Calculated properties

K5AgO2Te (P4/mmm) was studied in HSE, where its formation energy equals -1.0 eV/atom.